Q: What does r2SCAN give for hexagonal BeCrS₇Sm₃ (P6₃, No. 173)?
A: The formation energy from the elements is -1.90 eV per atom.

Q: What does r2SCAN+rVV10 give for orthorhombic AcCl₄Tl (Pnma, No. 62)?
A: The formation energy from the elements is -2.40 eV per atom.